Computed values

scalar-relativistic r2SCAN run on two-atom system of uncharged Ar and Bi in free space, putative electronic ground state finished: HOMO level at 0.3 Å separation = -2.88 eV, HOMO level at 0.35 Å separation = -3.44 eV, HOMO level at 0.4 Å separation = -2.98 eV, HOMO level at 0.45 Å separation = -2.01 eV, HOMO level at 0.5 Å separation = -2.85 eV, HOMO level at 0.6 Å separation = -3.28 eV